| crystal | symmetry | theory | result | experimental value |
|---|---|---|---|---|
| Pd₅AgP | P4/mmm | r²SCAN | theoretical density 10.38 g/cm^3; E_coh 4.13 eV per atom; DOS(EF) 0.359 per eV per atom | - |
| NbO₂I | P2₁/m | optB86b-vdW | theoretical density 5.40 g/cm^3; energy relative to competing phases -18 meV/atom | - |
| CaNbO₂N | Pmc2₁ | r²SCAN | theoretical density 4.78 g/cm^3; energy relative to competing phases 2 meV/atom; E_coh 6.34 eV per atom | - |
| Te₃O₇ | P1̄ | r2SCAN+rVV10 | theoretical density 5.49 g/cm^3; energy relative to competing phases 143 meV/atom; E_coh 3.69 eV per atom | - |
| LuPd₂Au | P4₂/mmc | r²SCAN | theoretical density 14.13 g/cm^3; energy relative to competing phases 8 meV/atom; E_coh 4.90 eV per atom; DOS(EF) 0.24 per eV per atom | - |
| Al₂Se₃ | Cc | r²SCAN | theoretical density 3.81 g/cm^3; energy relative to competing phases -44 meV/atom; E_coh 3.96 eV per atom | density 3.91 g/cm³ (monoclinic); Al2Se3 (phase not stated): cohesive energy 3.93 eV per atom (heats of formation) |
| W₃Al₈ | C2/m | r²SCAN | theoretical density 7.77 g/cm^3; E_coh 4.99 eV per atom; DOS(EF) 0.064 per eV per atom | - |
| MgRh2Ge | Fm-3m | r²SCAN | theoretical density 9.07 g/cm^3; E_coh 4.76 eV per atom; DOS(EF) 0.273 per eV per atom | - |